First-principles data

Crystal & Symmetry & System & observed & Functional & Result \\
\hline
PtCd & P4/mmm & - & - & r²SCAN & density 15.00 g/cm³; cohesive energy 3.78 eV/atom; states at Fermi level 0.255 per eV per atom \\
Zr₇Ta₈WC₁₆ & No. 2 & - & - & r²SCAN & density 10.82 g/cm³; energy above competing phases 31 meV/atom; cohesive energy 8.10 eV/atom; states at Fermi level 0.27 per eV per atom \\
Hf4Cd4InAl & Cmmm & no spin & - & r2SCAN+rVV10 & density 10.78 g/cm³; cohesive energy 4.02 eV/atom; states at Fermi level 0.537 per eV per atom \\
Zr2Rh & I4/mmm & - & - & r²SCAN & density 8.20 g/cm³; energy above competing phases -3 meV/atom; cohesive energy 6.20 eV/atom; states at Fermi level 0.73 per eV per atom \\
Ni₇InSi₁₆ & No. 225 & - & - & r²SCAN & density 4.79 g/cm³; energy above competing phases 183 meV/atom; cohesive energy 4.69 eV/atom; states at Fermi level 0.37 per eV per atom \\
Ti₃Al₂O & No. 213 & - & - & r2SCAN+rVV10 & density 4.37 g/cm³; energy above competing phases -48 meV/atom; cohesive energy 5.49 eV/atom; states at Fermi level 0.37 per eV per atom \\
Hf₈C₅ & No. 166 & - & - & r²SCAN & density 12.48 g/cm³; energy above competing phases 26 meV/atom; cohesive energy 7.76 eV/atom; states at Fermi level 0.30 per eV per atom \\
CdZn₂Se₃ & No. 9 & - & - & r²SCAN & density 5.40 g/cm³; energy above competing phases 8 meV/atom; cohesive energy 2.75 eV/atom \\
FeVTe₂ & No. 14 & - & - & r2SCAN+rVV10 & density 6.32 g/cm³; energy above competing phases 49 meV/atom; cohesive energy 4.08 eV/atom \\
K2Mo3O10 & C2/c & - & density 3.64 g/cm³ (single crystal, X-ray density, X-ray diffraction) & r²SCAN & density 3.58 g/cm³; energy above competing phases 8 meV/atom; cohesive energy 5.34 eV/atom \\
Tl2Mg(CO3)2 & R-3m & - & - & r2SCAN+rVV10 & density 6.20 g/cm³; energy above competing phases 9 meV/atom; cohesive energy 5.24 eV/atom \\
lutetium metaphosphate & No. 9 & - & - & r²SCAN & density 3.67 g/cm³; energy above competing phases 11 meV/atom; cohesive energy 5.76 eV/atom \\
Er₂Mo₂C₃ & No. 12 & - & - & r²SCAN & density 9.24 g/cm³; energy above competing phases -59 meV/atom; states at Fermi level 0.22 per eV per atom \\
ZrTiTe4 & P2/m & - & - & vdW-DF3-opt2 & density 6.44 g/cm³; energy above competing phases 12 meV/atom; states at Fermi level 0.43 per eV per atom \\
RbSmS2 & R-3m & - & - & r2SCAN+rVV10 & density 4.42 g/cm³; energy above competing phases -173 meV/atom \\
Mn₅Ge₃ & No. 193 & - & - & r²SCAN & density 7.30 g/cm³; energy above competing phases -32 meV/atom; cohesive energy 3.67 eV/atom; states at Fermi level 0.41 per eV per atom \\
BaGe₆ & No. 63 & - & - & r²SCAN & density 5.89 g/cm³; energy above competing phases 91 meV/atom; cohesive energy 3.80 eV/atom; states at Fermi level 0.31 per eV per atom \\
LiBaYTe₃ & No. 63 & - & - & r2SCAN+rVV10 & density 5.33 g/cm³; energy above competing phases -21 meV/atom; cohesive energy 4.36 eV/atom \\
BaSr2Ca2F10 & R-3m & - & - & r²SCAN & density 4.09 g/cm³; energy above competing phases 31 meV/atom; cohesive energy 5.44 eV/atom \\
In2SnS & I-42d & - & - & r2SCAN+rVV10 & density 5.16 g/cm³; energy above competing phases 80 meV/atom; cohesive energy 3.22 eV/atom \\
perovskite lanthanum indium oxide & - & - & - & r2SCAN+rVV10 & density 7.19 g/cm³; energy above competing phases -39 meV/atom; cohesive energy 5.95 eV/atom \\
AgMoO2(PO4) & P21/c & - & - & r²SCAN & density 4.81 g/cm³; energy above competing phases -35 meV/atom; cohesive energy 5.13 eV/atom \\
ordered Cd₀.₂₅Zn₀.₇₅Se & No. 215 & - & - & r²SCAN & density 5.36 g/cm³; energy above competing phases 14 meV/atom; cohesive energy 2.76 eV/atom \\
InSbSe & Pm & - & - & r²SCAN & density 4.99 g/cm³; energy above competing phases 8 meV/atom; cohesive energy 2.94 eV/atom \\
CuScSeS & No. 12 & - & - & r2SCAN+rVV10 & density 4.72 g/cm³; energy above competing phases 3 meV/atom; cohesive energy 4.92 eV/atom \\
Hf₄C₂O & No. 12 & - & - & r²SCAN & density 12.89 g/cm³; energy above competing phases 77 meV/atom; cohesive energy 7.62 eV/atom; states at Fermi level 0.34 per eV per atom \\
Ag₂BeSnTe₄ & No. 121 & - & - & r²SCAN & density 5.84 g/cm³; energy above competing phases 33 meV/atom; cohesive energy 2.94 eV/atom \\
Hg₂Cd₃SeS₄ & No. 119 & - & - & r²SCAN & density 5.97 g/cm³; energy above competing phases 14 meV/atom; cohesive energy 2.42 eV/atom \\
V₂InC & No. 194 & - & - & r²SCAN & density 7.17 g/cm³; energy above competing phases -4 meV/atom; cohesive energy 5.28 eV/atom; states at Fermi level 0.60 per eV per atom \\
Ba3Ir(CN)3 & P63/m & - & - & r²SCAN & density 5.26 g/cm³; energy above competing phases -126 meV/atom; cohesive energy 5.82 eV/atom \\
X1-gadolinium orthosilicate & - & - & density 6.71 g/cm³ (Ce-activated scintillator) & r2SCAN+rVV10 & density 6.85 g/cm³; energy above competing phases -44 meV/atom; cohesive energy 7.08 eV/atom \\
ZrSnSe4 & P-3m1 & - & - & r²SCAN & density 5.33 g/cm³; cohesive energy 4.17 eV/atom \\